Simulation summary

r2SCAN+rVV10 gives La₆Bi₅Te in C2/m, monoclinic a states at Fermi level with spin-orbit coupling of 0.25 per eV per atom.

r2SCAN predicts that Hf₃Zr₂In₃ in Pmmm, orthorhombic has a states at Fermi level with spin-orbit coupling of 0.83 per eV per atom.